Task: estimate the HSE result for ordered In0.25Ga0.75As0.25P0.25Sb0.5 [I212121, #24].
Answer: formation energy referenced to the P-4m2 phases of InGa3P2Sb2 and InGa3As2Sb2 0.052 meV/atom

Q: What does DFT-LDA give for ordered In0.25Ga0.75As0.375P0.125Sb0.5 [Fmm2, #42] (remark: doubtful: it includes the strain energy of another functional's geometry)?
A: The formation energy referenced to the P-4m2 phases of InGa3P2Sb2 and InGa3As2Sb2 is 0.044 meV/atom.